{"formula": "Zn2PbGeP4", "sg": "I-4", "xc": "DFT (PBEsol)", "remark": "doubtful", "mean electron mass [electron masses]": 0.33}
{"formula": "monoclinic InGa₂AlP₃Sb", "sg": "Cm", "xc": "SG4", "mean electron mass [electron masses]": 0.18}
{"formula": "BaRaCaSO6", "sg": "F-43m", "xc": "DFT (PBEsol)", "mean electron mass [electron masses]": 0.48}
{"formula": "Sr3WO6", "sg": "C2/m", "xc": "r2SCAN meta-GGA", "mean electron mass [electron masses]": 0.99}
{"formula": "orthorhombic Pb₄ZnS₄Te", "sg": "Imm2", "xc": "GAM", "mean electron mass [electron masses]": 0.87}
{"formula": "tetragonal KRbRuSe₂Cl₄", "sg": "I-4m2", "xc": "SCAN+rVV10", "remark": "doubtful: the gap is so narrow that the bands may be inverted", "mean electron mass [electron masses]": 0.63}
{"formula": "rhombohedral Mg₂LaTaSe₆", "sg": "R-3", "xc": "optB86b-vdW", "remark": "doubtful", "mean electron mass [electron masses]": 0.44}
{"formula": "MgZn3S3Te", "sg": "Pmn21", "xc": "r2SCAN meta-GGA", "mean electron mass [electron masses]": 0.20}
{"formula": "triclinic Al₂GaSbAs₂", "sg": "P1", "xc": "DFT (PBEsol)", "mean electron mass [electron masses]": 0.08}
{"formula": "triclinic Li₂ReBr₄Cl₂", "sg": "P-1", "xc": "r2SCAN+rVV10", "remark": "not the ground state; doubtful", "mean electron mass [electron masses]": 2.00}
{"formula": "monoclinic Rh₂As₂SeS", "sg": "P2₁", "xc": "TASK", "remark": "doubtful", "mean electron mass [electron masses]": 0.50}
{"formula": "orthorhombic Rb₂NaAgTiSe₄", "sg": "C222", "xc": "rVV10", "mean electron mass [electron masses]": 1.28}